{"formula": "amorphous indium-gallium oxide (1:5 In:Ga)", "case": "O atom (neighbours Ga at 1.85 Å (which has 4 O), Ga at 1.91 Å (4 O), Ga at 1.96 Å (4 O); 2.23 Å from the defect) at an O vacancy (charge +2; the missing O was bonded to 3 Ga; nearest metals Ga at 1.8 Å, Ga at 2.3 Å, Ga at 2.4 Å, Ga at 2.5 Å and In at 3.5 Å)", "xc": "r2SCAN ΔSCF", "remark": "not checked against measurements; a learned potential made the glass; without the cell's charged background, about 0.2 eV higher per unit of positive charge", "oxygen 1s core-level binding energy minus its mean value in the film without defects [eV]": 1.15}
{"formula": "hydroxylated bixbyite In2O3(111) with 3.4 bridging OH/nm²", "case": "reaction (O)2InMe* + H2O → (O)2In(OH)* + CH4 (co-reactant's ligand exchange; following O-H* + InMe3 → O-InMe2* + CH4 and then O-H* + O-InMe2* → (O)2InMe* + CH4; the grafted In is bonded to three O of the surface), periodic surface cell, 1.78 nm²", "xc": "r2SCAN+rVV10", "new In-O bond length in the product [angstrom]": 1.98}
{"formula": "bare α-Al2O3(0001)", "case": "surface Al atom (bonded to 3 O, and to Cl of the adsorbate; 0.5 Å above the adsorbate-free surface's top heavy atom) beside the adsorbed product of the step BCl3 → BCl2* + Cl*, coverage 0.73 per nm²", "xc": "HSE06 ΔSCF on r2SCAN+rVV10 geometries", "remark": "its lab check passed, but had no case like this; its calibration, in a metal, may not carry over; the product may have lower forms", "Al 2p3/2 BE (vs. E_vac of the adsorbate-free surface, one-point calibration to experiment) [eV]": 78.01}
{"formula": "reaction of the OH⁻ anion with Si(OH)2F–OSiH3 (model compound for SiO2) that cleaves the Si–O linkage in water", "case": "6 extra explicit H2O, [etchant] = 1 M, associative pathway", "xc": "ωB97M-V/SMD//B3LYP-D4", "remark": "this method missed its lab check", "E_elec(RC) rel. to isolated reactants [kJ mol⁻¹]": -103.8, "electronic energy of the Si–O bond-forming first transition state with respect to the separated reactants [kJ mol⁻¹]": -52.7, "Eel(INT1, adduct) − Eel(separated reactants) [kJ mol⁻¹]": -55.5, "second-step (H transfer) transition-state electronic energy relative to the reactants at infinite separation [kJ mol⁻¹]": -45.0, "electronic energy of the second reaction intermediate (adduct) measured from the reactants at infinite separation [kJ mol⁻¹]": -52.6, "electronic energy of TS3 (2 H transfers) relative to the separated reactants [kJ mol⁻¹]": -46.4}
{"formula": "aqueous Al(OH)2(H2O)-SbH2 + HF reaction (Al–Sb cleavage, AlSb cluster model)", "case": "3 additional explicit water molecules, 1 M etchant, pathway in which the metal first binds the incoming group", "xc": "ωB97M-V/SMD//B3LYP-D4", "remark": "this method missed its lab check; includes the metal's uptake of water; the metal may hold too few waters", "electronic energy of the second intermediate relative to the separated reactants (with the bond broken and a new group other than water on the metal) [kJ/mol]": -129.9, "electronic energy ΔE of the third TS (transfer of H) measured from the isolated reactants [kJ mol⁻¹]": -99.4}
{"formula": "gaseous ScH(NMe2)2", "case": "name: bis(dimethylamido)hydridoscandium", "xc": "ωB97M-V//ωB97X-D3(BJ)", "remark": "not checked against measurements", "VIE [eV]": 8.00, "adiabatic ionisation energy [eV]": 7.43, "adiabatic electron affinity (AEA) [eV]": 0.22, "vertical detachment energy of the anion [eV]": 0.46}
{"formula": "CH3OH* → CH2OH* + H* on Rh(211) precovered with 2.8 CH2CHCH2/nm²", "case": "cell cross-section 1.07 nm^2", "xc": "harmonic transition-state theory on RPBE//rev-vdW-DF2", "remark": "any barrier to entering the layer is left out", "log₁₀ of the reaction probability per gas-surface collision at 300 °C, without blocking by the layer": -13.5}
{"formula": "Pca2_1 HfO2 with 12.5 cat.% Y clustered on adjacent cation sites and compensating V_O on 3.12% of O sites", "case": "mechanically free, Hf28Y4O62 cell, homogeneous polarization reversal along the pathway through the tetragonal polymorph", "xc": "r2SCAN", "remark": "the same calculation in r2SCAN+rVV10 missed its lab check; real films switch at far lower fields", "theoretical intrinsic coercivity from the steepest slope of the polarization-reversal path, forward [MV/cm]": 15.6, "intrinsic switching field from the maximum slope of the energy path, backward [MV/cm]": 6.7}
{"formula": "ZrI3* → ZrI2* + I* step on Al-terminated D0₂₃-ZrAl3(110)", "xc": "harmonic transition-state theory on optB88-vdW//rev-vdW-DF2", "remark": "the same calculation in rev-vdW-DF2 missed its lab check on barriers", "log10(k1/s⁻¹), forward step, T = 200 °C": 10.0, "log10(k1/s⁻¹), forward step, T = 300 °C": 10.3, "log10(k1/s⁻¹), forward step, T = 400 °C": 10.6, "log₁₀(k_−1/s⁻¹), reverse step, per site with θ = 1 for each reacting adsorbate, T = 300 °C": 7.8}
{"formula": "amorphous indium-zinc oxide (2:1 In:Zn)", "case": "In atom (bonded to 4 O; 3.67 Å from the defect) at an O vacancy with one H 2.5 Å away (charge -1; as H on metal; the missing O was bonded to 4 In; the metals nearest to the vacant site are In at 1.6 Å, In at 1.9 Å, In at 2.4 Å, In at 2.6 Å and Zn at 3.6 Å)", "xc": "r2SCAN", "remark": "such values missed their lab check, which had only other elements; a learned potential made the glass; it may ionize in a larger cell; metals trap two of the electrons, and in HSE06 such forms are almost never as stable as charge +1", "¹¹⁵In NQCC (C_Q) [MHz]": 353, "quadrupole asymmetry parameter η": 0.21}
{"formula": "gas-phase reaction RhO2 → RhO + O", "xc": "a collision-limit estimate on CCSD(T)//PBE0-D3(BJ) with Lindemann falloff", "remark": "not checked against measurements; a large T1 diagnostic; the program warned about an electronic state", "upper bound on the rate constant as log10(k/s⁻¹), 300 °C, 100 Pa N2": -30.8}
{"formula": "bare AlN(10-10)", "case": "Al atom (in C4H10AlO; bonded to O and C, and to 2 N of the surface) of reacted AlMe2(OiPr) (split into C4H10AlO (on Al and N) and CH3 (on Al)), coverage 0.59 per nm²", "xc": "PBEsol ΔSCF on r2SCAN+rVV10 geometries", "remark": "its lab check passed, but had no case like this; its calibration, in a metal, may not carry over; other products may be lower", "Al 2p3/2 BE (vs. E_vac of the adsorbate-free surface, one-point calibration to experiment) [eV]": 78.83}
{"formula": "perovskite-type BaTiO3 in which niobium replaces 1 of the titanium atoms and nitrogen replaces 1 of the oxygen atoms in 8 formula units", "case": "most stable configuration found, cell and ions fully relaxed, Cm symmetry", "xc": "r2SCAN+rVV10", "remark": "not checked against measurements", "mean distance between barium and its coordinating neighbours [angstrom]": 2.841, "shortest nearest-neighbour bond length at Ba sites [angstrom]": 2.755, "effective number of neighbours coordinating barium": 11.8, "maximum displacement of barium atoms from their ideal sites [angstrom]": 0.14, "mean distance between titanium and its coordinating neighbours [angstrom]": 1.948, "shortest nearest-neighbour bond length at Ti sites [angstrom]": 1.842}
{"formula": "MgZnSe2", "sg": "P-4m2", "case": "interstitial Cl, an ordered alloy, in the growth that favours it most, with chemical potentials relative to the elements of -1.9 eV for Cl", "xc": "r2SCAN+rVV10 with HSE06 band edges + a polaron self-interaction correction", "remark": "a lower state may be missing; not checked against measurements", "E_f(q = 0, EF = E_VBM) [eV]": 2.50}
{"formula": "added hydrogen atom in amorphous Ta50Si20N30", "case": "averaged over structural models, ZPE neglected", "xc": "r2SCAN", "remark": "not checked against measurements; for H in metallic glasses such barriers are mostly above the measured ones; a learned potential made the glass", "Ea for permeation from H2(g) per atom [eV]": 0.92, "activation energy for diffusion [eV]": 1.11}
{"formula": "oxygen vacancy near the a-HfO2/a-SiO2 interface (model 2)", "case": "1.2 Å into the amorphous SiO2 from interface 1, total charge 0, reaction: Si-Si + H2 → Si-H + H-Si", "xc": "r2SCAN", "remark": "one path at one site in one model; an end point may not be fully relaxed; may include a change elsewhere in the stack; the products have a lower arrangement; only H's modes are counted; not checked against measurements", "zero-point vibrational energy (ZPVE) correction to the forward barrier height, with H [eV]": 0.083, "change in forward barrier height due to zero-point energy, deuterated [eV]": 0.059, "ZPE correction to the reverse activation energy (H) [eV]": -0.101, "ZPE correction to the reverse activation energy (D) [eV]": -0.071, "ΔE_ZPE (reaction, H) [eV]": 0.184, "change in reaction energy due to zero-point energy, deuterated [eV]": 0.130}
{"formula": "cyclo[CCCH2CH2CH(O)CCH2CH]* + * → cyclo[CCCH2CH2CH(O)CCHCH]* + H* over Ir(100)", "xc": "harmonic transition-state theory on rev-vdW-DF2", "remark": "this method missed its lab check on barriers", "log10(k1/s⁻¹), forward step, T = 200 °C": 8.3, "log10(k1/s⁻¹), forward step, T = 300 °C": 9.2, "log10(k1/s⁻¹), forward step, T = 400 °C": 9.9, "log₁₀(k_−1/s⁻¹), reverse step, per site with θ = 1 for each reacting adsorbate, T = 300 °C": 6.4}
{"formula": "clean GaAs (111)A substrate with the (2×2) surface structure", "case": "reaction CCl4(g) → CCl3* + Cl* (dissociative adsorption; CCl3 goes to the As atom and Cl to the Ga atom) at two bonded surface atoms (bare Ga and bare As), periodic surface cell, 1.66 nm²", "xc": "rev-vdW-DF2//r2SCAN+rVV10", "remark": "not checked against measurements", "binding energy before reaction (negative if bound) [eV]": -0.35, "reaction energy with the separated reactants as the zero of energy, to the product [eV]": -0.65}
{"formula": "bare, distorted (100) surface of cubic TaN", "case": "Cl atom (bonded to Si, and to Ta of the surface; one of 2 alike) of intact adsorbed SiH2Cl2, coverage = 0.65/nm2", "xc": "RPBE ΔSCF on r2SCAN+rVV10 geometries", "remark": "not checked against measurements; the thin slab distorts; the surface is metastable, as it has a lower form; the slab is probably too thin, so it may be 0.4 eV off; at best metastable, as a reacted form is lower", "Cl 2p3/2 binding energy shift relative to Cl bonded to Si in gas-phase SiH2Cl2 (work function of the adsorbate-free surface added) [eV]": -3.38}
{"formula": "inward transport of nitrogen atoms at the (10-11)-oriented ruthenium surface", "case": "most weakly bound atom of a 10.6 atoms/nm² N adlayer (7 per cell), the rest remaining adsorbed, from its most stable subsurface site within 2.15 Å of the surface to its most stable site at a depth of 2.15–4.3 Å", "xc": "BEEF-vdW + harmonic transition-state theory on rescaled rev-vdW-DF2 geometries and vibrations", "remark": "not checked against measurements", "log₁₀[k(200 °C)/s⁻¹]": -1.1, "log₁₀[k(300 °C)/s⁻¹]": 1.4, "log₁₀[k(400 °C)/s⁻¹]": 3.1}
{"formula": "hydroxylated (-111) surface of monoclinic ZrO2 with 4.5 bridging OH groups per nm²", "case": "surface O atom (bonded to H and 2 Zr, and to Si of the adsorbate; 0.2 Å above the adsorbate-free surface's top heavy atom) beside intact adsorbed trisilylamine, coverage = 0.75/nm2", "xc": "HSE06 ΔSCF on r2SCAN+rVV10 geometries", "remark": "its lab check passed, but had no case like this", "O 1s BE (vs. E_vac of the adsorbate-free surface, one-point calibration to experiment) [eV]": 536.78, "O 1s chemical shift referenced to the substrate's own O 1s line [eV]": 2.14}
{"formula": "amorphous indium-zinc oxide (5:1 In:Zn)", "case": "O atom (bonded to 1 In and 2 Zn; 2.88 Å from the defect) at interstitial H (charge -1; as H on metal; nearest metals Zn at 1.7 Å, In at 2.2 Å, In at 2.4 Å, Zn at 3.1 Å and In at 3.1 Å)", "xc": "r2SCAN", "remark": "such values missed their lab check; a learned potential made the glass; usually not the lowest form at this charge; includes a lasting rearrangement of the glass", "¹⁷O quadrupole coupling C_Q (eQV_zz/h) [MHz]": 4.99, "quadrupole asymmetry parameter η": 0.09}
{"formula": "SiH2I2* dissociation into SiHI2* and H* on Si-terminated CoSi2(111) with 5.4 preadsorbed Co atoms per nm²", "case": "cell cross-section 1.12 nm^2", "xc": "harmonic transition-state theory on optB88-vdW//rev-vdW-DF2", "remark": "the same calculation in rev-vdW-DF2 missed its lab check on clean surfaces' barriers; no saddle was found on the path", "log₁₀(k_−1/s⁻¹), reverse step, per site with θ = 1 for each reacting adsorbate, T = 300 °C": 8.9, "log10 of the reaction probability per gas-surface collision at 300 °C": 0.0}
{"formula": "amorphous gallium-zinc oxide (2:1 Ga:Zn)", "case": "O atom (neighbours Ga at 1.86 Å (which has 4 O), Ga at 1.90 Å (4 O), Ga at 1.92 Å (2 O); 2.77 Å from the defect) at an O vacancy holding one H (charge 0; as H on metal; the missing O was bonded to 2 Ga and 1 Zn; nearest metals Zn at 1.7 Å, Ga at 2.1 Å, Ga at 2.5 Å, Ga at 3.0 Å and Ga at 3.2 Å)", "xc": "LAK on r2SCAN geometries", "remark": "a learned potential made the glass; it may ionize in a larger cell; this form is never the stable one in HSE06", "local s spin magnetization inside the PAW sphere [electrons]": 0.007, "p-electron spin moment of the atom within its PAW sphere [electrons]": 0.045}
{"formula": "O on 1L 1T-PtSe2 (one adsorbed atom)", "xc": "transition-state theory on PBEsol", "remark": "the same calculation in r2SCAN+rVV10 missed its lab check on barriers; the prefactor is assumed, and may be tenfold off", "hopping rate per path in the easiest direction at 25 °C [s⁻¹]": 1e-07, "hopping rate per path in the easiest direction at 100 °C [s⁻¹]": 0.0012, "hopping rate per path in the easiest direction at 250 °C [s⁻¹]": 58, "hopping rate per path in the easiest direction at 400 °C [s⁻¹]": 24000}
{"formula": "CoCl2(10-14) with an extra CoCl2 formula unit", "case": "reaction Co* + NH3(g) → Co(NH3)* at the added Co atom (originally bonded to 4 Cl), 1.49 nm^2 surface supercell", "xc": "rev-vdW-DF2//r2SCAN+rVV10", "remark": "not checked against measurements", "ΔE of ligand uptake [eV]": -1.49}
{"formula": "Ge(110):Cl", "case": "reaction AsH3(g) + Cl* → AsH2* + HCl(g) (exchange with a surface group; the two bonds swap partners) at a surface Ge atom, periodic surface cell, 1.36 nm²", "xc": "rev-vdW-DF2//r2SCAN+rVV10", "remark": "not checked against measurements; includes the strain of a crowded layer", "binding energy before reaction (negative if bound) [eV]": -0.27, "E_rxn (separated products vs. separated reactants) [eV]": -0.28, "energy change from separated reactants to products still adsorbed on the surface [eV]": -0.47, "desorption energy of the gaseous product [eV]": 0.20}
{"formula": "the aqueous cleavage of the Hf-O bond of Hf(OH)3-OHf(OH)3 (a cluster model of HfO2) by two HF", "case": "3 further explicit waters, etchant at 1 mol/L, its parts already together, a path on which the metal first binds the new group", "xc": "ωB97M-V/SMD//B3LYP-D4", "remark": "this method missed its lab check; the metal has fewer neighbors than in many solids, so may react far more easily than its film; the metal may hold too few waters; ωB97M-V's barriers on metals are below measured ones; forms with a further bridge, which can be much lower, were left out", "ΔE‡_elec(gas) contribution to ΔG‡ (25 °C) [kJ mol⁻¹]": 72.8, "continuum solvation contribution to the Gibbs energy of activation at 25 °C [kJ mol⁻¹]": -9.6, "ZPE correction to the activation free energy at 25 °C [kJ mol⁻¹]": -3.2, "thermal correction to ΔH‡ at 25 °C (ZPE not included) [kJ mol⁻¹]": -1.0, "ΔG‡ − ΔH‡ at 25 °C (entropic term, −TΔS‡) [kJ mol⁻¹]": 1.7}
{"formula": "hexagonal GaN", "case": "Ca_Ga center, charge +1, spin 1, about Cs symmetry, nucleus: N with 4 Ga at 1.93 to 1.96 Å, 2.91 Å from the atom with the most spin, mean of 2 alike", "xc": "HSE06", "atomic p spin population ρp (PAW sphere) [electrons]": 0.050}
{"formula": "amorphous-phase InGaZnO4", "case": "reaction Ga-O + NH3 → Ga-NH2 + H-O of one molecule with one Ga-O bond, at one typical 1.84 Å bond of the attacked GaO4 unit, leaving O shared by 2 Ga and 1 Zn, its other bonds at 115° and 122° to this one", "xc": "PBE0-D3(BJ) on r2SCAN+rVV10 geometries", "remark": "a learned potential made the glass; the attacked bond doesn't fully break", "calculated supercell bandgap at the Γ point in the transition state [eV]": 3.37, "calculated cell bandgap at the Γ point after the reaction [eV]": 3.43}
{"formula": "subsurface F interstitial in Pd(111)", "case": "F coverage 5.0 atoms/nm² (3 per cell), most weakly bound atom at its most stable site 2.15–4.3 Å below the surface, the rest staying adsorbed", "xc": "rev-vdW-DF2", "remark": "a host atom moved far off its site", "signed vertical distance of F above the clean slab's top atoms [angstrom]": -2.75, "shortest F–Pd distance [angstrom]": 2.05, "distance d_F–F to the nearest neighbouring F of the overlayer [angstrom]": 4.78, "F Bader charge [e]": -0.63}
{"formula": "sphalerite-type CdTe", "case": "C_Cd center", "xc": "HSE06", "nearest-neighbor C-Te distance (charge state +2) [angstrom]": 2.26, "Δr(C) from the lattice site, q = +2 [angstrom]": 0.03, "nearest-neighbor C-Te distance (charge state +1) [angstrom]": 2.32, "Δr(C) from the lattice site, q = +1 [angstrom]": 0.03}